HfCr2 (P63/mmc, #194), gap: HSE06, wavelength: 365, period: 100, width: 30, height: 150
functional: Meep, on r2SCAN
extinction ratio of the wire grid at 365 nm: 35.3 dB
transmission of the wire grid at 365 nm: 68 %

AgHg2InTe4 (I-42m, #121)
functional: r2SCAN+rVV10
net spin moment: 0.0 μ_B/atom